Calculated properties

MoZn6 (Fm-3m) was studied in HISS, where its calculated band gap E<sub>g</sub> equals 0.00 eV. CdGaInSe<sub>2</sub>Te<sub>2</sub> (#5) was studied in OFR2, where its calculated band gap E<sub>g</sub> equals 1.19 eV. Within HSE12s, Pt<sub>3</sub>Ag<sub>2</sub>Cu intermetallic (#164) (+1% strain applied along the [11-20] axis) is found to have a calculated band gap E<sub>g</sub> of 0.00 eV. Within HISS+SOC, the titanium tantalum zirconium nitride Ti<sub>2</sub>TaZrN<sub>4</sub> (#139) (in the unit cell of Ti<sub>2</sub>TaNbN<sub>4</sub>) is found to have a calculated band gap E<sub>g</sub> of 0.00 eV.